DFT results

1. α-cristobalite SiO₂(101) with single silanols (one OH per surface Si) at 4.9 per nm², reaction O-H* + Cr(acac)3 → O-Cr(acac)2* + Hacac (first ligand exchange), 1.63 nm² cell: HSE06-D3(BJ)//r2SCAN+rVV10 (remark: r2SCAN+rVV10 missed its lab check on barriers; the saddle may be that of another motion) forward reaction barrier from the adsorbed state 1.13 eV, reverse activation barrier measured from the adsorbed final state 1.05 eV